At the PET-OMat-S (machine-learned potential) level, CoNiZn₂ (No. 225) (remark: without LO-TO splitting) shows a highest Γ-point phonon frequency of 250 cm-1.